Calculated properties

scalar-relativistic MP2 predicts that an isolated pair of neutral K and La atoms (lowest electronic state found, relative to the separate atoms) (remark: not checked against measurements) has an interaction potential at an internuclear distance of 1.6 Å of 23.24 eV, an interaction potential at an internuclear distance of 1.8 Å of 12.42 eV, an interaction potential at an internuclear distance of 2 Å of 6.409 eV, an interaction potential at an internuclear distance of 2.2 Å of 3.245 eV, an interaction potential at an internuclear distance of 2.4 Å of 1.785 eV and an interaction potential at an internuclear distance of 2.6 Å of 1.015 eV. PBEsol gives Nb-doped polar orthorhombic (Pca2_1) ZrO₂ with Nb on 12.5% of the cation sites and compensating vacancies on 3.12% of the cation sites (stress-free, one quasi-random Zr27Nb4O64 cell, single domain, axis 1 the long one and 3 along the polarization as counted from fluorite) (remark: not checked against measurements) a piezoelectric coefficient e33 of -2.15 C/m2, a piezoelectric coefficient e31 of -2.63 C/m2, a piezoelectric coefficient e32 of -2.60 C/m2, a piezoelectric coefficient e15 of -0.36 C/m2 and a piezoelectric coefficient e24 of 0.47 C/m2.